## rhodium vanadate (RhVO4) (Pnc2)
SCAN results
ΔHf: -1.9 eV atom⁻¹

## Na2O5PtZr (Pnma)
r2SCAN results
D_calc: 5.37 g cm⁻³
cohesive energy: 5.08 eV atom⁻¹

## GeRh2Sn6 (P-3m1)
r2SCAN results
ΔHf: -0.2 eV atom⁻¹

## Mn3W (Cmcm), no spin
r2SCAN results
D_calc: 12.10 g cm⁻³
cohesive energy: 3.95 eV atom⁻¹
density of states at the Fermi level: 1.032 per eV per atom

## BiGaO3 (R-3)
DD-r²SCANH with spin-orbit coupling results
difference between the lowest direct and fundamental band gaps (E_dir − Eg) in DD-r2SCANH: 0.05 eV

## GeK10MgS20Sc8 (P2)
HSE06 results
D_calc: 2.70 g cm⁻³
decomposition energy (negative if stable): 49 meV/atom

## W3In (Pm-3n)
r2SCAN results
magnetic moment: 0.0 μB per atom

## BaCo3Sc (P4/nmm)
r2SCAN results
ΔHf: 0.1 eV atom⁻¹

## C3TaV5 (1 0 -1) (C2/m)
r2SCAN results
γ_surf: 3.1 J m-2

## NiTa2O6 (P42/mnm)
r2SCAN results
magnetic moment: 0.0 μB per atom

## Co2HHf2 (Cmce)
PBEsol results
D_calc: 12.62 g cm⁻³
decomposition energy (negative if stable): 68 meV/atom
density of states at the Fermi level: 0.77 per eV per atom

## FeInMg3N4 (P1)
r2SCAN results
atomic volume: 13 Å^3/atom

## Ag3ScO3 (P-1)
r2SCAN results
D_calc: 6.98 g cm⁻³
decomposition energy (negative if stable): 33 meV/atom
cohesive energy: 4.48 eV atom⁻¹
density of states at the Fermi level: 0.14 per eV per atom

## Bi2FeTe5Zn (P-1)
r²SCAN+rVV10 results
ΔHf: -0.2 eV atom⁻¹

## In5Si2 (P21/m)
r2SCAN results
atomic volume: 25 Å^3/atom

## boron phosphide (BP) (Pa-3)
r2SCAN results
ΔHf: -0.1 eV atom⁻¹
experimental value: BP (cubic, F-43m): formation enthalpy = -115.5 kJ/mol (298 K)

## CuFe5O8 (F-43m)
r²SCAN+U+rVV10 results
shear elastic modulus: 66.6 GPa
Young's modulus: 178 GPa

## Ba3Ir2O12SrZn2 (Pn-3m)
r2SCAN results
ΔHf: -2.0 eV atom⁻¹

## RbEuS2 (R-3m)
r2SCAN results
ΔHf: -1.8 eV atom⁻¹

## BaCo4N2 (P-1)
r2SCAN results
remark: the magnetic order is undecided
maximum local magnetic moment: 1.99 μ_B
volume magnetization μ0M: 0.82 T
absolute DOS spin polarization at EF: 46 %
energy of the lowest non-ferromagnetic order relative to the ferromagnetic state: 0.0 meV per magnetic atom

## CoMn3Ta2 (21-31) (R-3m)
r2SCAN results
γ_surf: 2.7 J m-2

## Ag2AlGaO4 (Pc)
r2SCAN results
atomic volume: 13 Å^3/atom

## AlCu2Mn2Zn (C2/m)
r2SCAN results
bulk modulus K: 110 GPa

## AuGe2O3(BO3) (P31m)
r2SCAN results
theoretical Eg (direct): 0.90 eV